Simulation summary

According to PBEsol on HSE06 geometries, F on O's site next to Sc on Hf's site in monoclinic HfO2 [P21/c] (charge -1, spin 1/2, on the O site with 3 Hf at a mean 2.08 Å, about C1 symmetry, nucleus: Hf with 7 O at 2.05 to 2.24 Å, 3.39 Å from the atom with the most spin) (remark: hardly checked against measurements for such a metal; the orbital term is left out, and may be large; the isotropic part lacks core polarization) has an isotropic ¹⁷⁷Hf hyperfine coupling a of 16.7 MHz and an axial ¹⁷⁷Hf hyperfine coupling b (A∥ = a + 2b) of -1.19 MHz. At the harmonic transition-state theory on rev-vdW-DF2 level, the reaction Ru(C2H5)Cp(CO)2* + O* → Ru(C2H5)Cp(CO)* + CO2* on Ru(10-11) (remark: this method missed its lab check on barriers; a bond is so stretched that an adsorbate may be little more than its pieces; the saddle is only one stage's, and another may be higher; the barrier may be far too high, as the path may not begin at the reactant's lowest pose; DFT didn't follow the whole path) shows a log10 of the backward rate constant in s⁻¹ (300 °C, per site at unit coverages) of -2.8. At the HSE06-D3(BJ)//r2SCAN+rVV10 level, the etch step (*Si)(*SiH)2Si• + SF4(g) → (*Si)(*SiH)2SiF + SF3(g) (the dangling bond taking F from SF4) on (110) surface of silicon with every outermost atom terminated by a single hydrogen atom (cell area 1.25 nm²) (remark: not checked against measurements; a structure isn't fully relaxed) shows a reaction energy (from the separated reactants to the separated products) of -1.63 eV. According to r2SCAN meta-GGA, decohesion at a (100) layer of hafnium atoms substituting for copper in copper [Fm3̄m] (Hf coverage 3.92 atoms nm⁻² or 1 per 4 primitive 1×1 cells, no net cell charge, cleavage through a 1.79 Å interlayer gap, Hf on the relaxed free surface after separation) has a work function (of the face with Hf) of 3.85 eV. At the B3LYP-D4/C-PCM level, the intermediate in the aqueous cleavage of the Si-Si bond of SiF3-Si(SiH3)(GeH3)2 (a cluster model of SiGe) by water (3 further explicit waters, in pure water, associative path; at this point: adduct) shows a Si-Si distance (bond to the leaving group) of 2.346 Å, a Si-O distance (new bond) of 1.695 Å and an angle between the new bond and the bond to the leaving group of 124 degrees. At the HSE06 hybrid DFT level, N on O's site next to interstitial H in rhombohedral LaAlO3 [R-3c] (in its lowest form at each charge) (remark: rough, as the host's stress is far from linear; the pair may not be bound; a charge isn't stable at this strain; not checked against measurements) shows a transition level above the valence band top at -1% strain under uniaxial stress along [100] in the most favourable orientation (0/-2) of 5.066 eV. According to RPBE on rescaled r2SCAN geometries, an isolated [101̄0] nanowire with a diameter of 0.74 nm, made of Cu₂Al₃ [P3̄m1] (21-atom Al₁₃Cu₈ repeat unit) (remark: partly reconstructed from the ideal cut) has a density of states at the Fermi level of 0.463 states/(eV atom). According to r2SCAN + T-matrix and Boltzmann transport, W(In) in indium gallium zinc oxide [R3m] (ordered structure, charge state +3, phonon-carrier scattering neglected, directionally averaged) (remark: this method missed its lab check on dopants that give free carriers; the defect's scattering is probably a little low; the change in the bonds probably reaches beyond the atoms calculated; the real, disordered material conducts heat much less well) has a threshold defect concentration (lowering the lattice thermal conductivity at 300 K by 50%) of 2.4e+20 cm⁻³.